Σ5(210) Cu grain boundary with C at interstitial sites 1 and 2 (3-fold supercell) by r²SCAN (CP2K, on a learned potential's structure) → area-specific resistance 0.5423 fΩ m²
Σ = 5 (210) CSL boundary in Cu containing a monovacancy at the site of small atomic volume by LDA (CP2K, on a learned potential's structure, transmission mesh ang: 180) → area-specific resistance 0.1373 fΩ m²
a (10-15) grain boundary in Ru, second form by r²SCAN (our DFT code, on a learned potential's structure) → area-specific resistance 0.6303 fΩ m²
Mo Σ3(111) grain boundary by LDA (SIESTA, unrelaxed, basis: double-ζ polarised, transmission mesh ang: 130) → area-specific resistance 0.7544 fΩ m²
Σ3(111) Mo GB with S inserted in cavity 3 by LDA (SIESTA, on a learned potential's structure, single-ζ) → area-specific resistance 1.149 fΩ m²
a (10-11) grain boundary in Ru with O in hole 1 by LDA (CP2K, unrelaxed, basis: double-ζ polarised) → area-specific resistance 0.7078 fΩ m²
Σ13(320) CSL boundary in Mo with solute O placed interstitially at site no. 1 by LDA (CP2K, unrelaxed, basis: double-ζ polarised) → area-specific resistance 0.8211 fΩ m²
a Σ5(210) grain boundary in Cu, second form, with S in hole 2 by LDA (SIESTA, on a learned potential's structure, single-ζ) → area-specific resistance 0.5843 fΩ m²